DFT results

| Formula | Case | Method | Remark | Forward barrier [eV] | Reverse barrier [eV] | Reaction energy (final less initial state) [eV] |
|---|---|---|---|---|---|---|
| silicon dangling bond with three oxygen back bonds near the interface between SiO2 and Si(110) (model 2) | 3.5 Å into the amorphous SiO2 from interface 1, total charge 0, reaction: Si• + H2 → Si-H + H | HISS | one path at one site in one model; the same calculation in HSE06 missed its lab check | 0.63 | 0.33 | 0.30 |
| C dangling bond back-bonded to three Si atoms near the interface of SiO2 on the polar faces of 4H-SiC (model 2) | 0.8 Å into the 4H-SiC from interface 2, the C face, (000-1), of 4H-SiC against SiO2, total charge 0, reaction: C• + H2 → C-H + H | r2SCAN meta-GGA | one path at one site in one model; the same calculation in HSE06 missed its lab check | 0.42 | 0.34 | 0.08 |
| ordinary In–O bond in the vicinity of the interface of amorphous SiO2 on amorphous InGaZnO4 | 1.8 Å into the amorphous InGaZnO4 from interface 1, total charge 0, reaction: In-O + H2 → In-H + H-O | HISS | one path at one site in one model; not checked against measurements | 0.38 | 0.17 | 0.21 |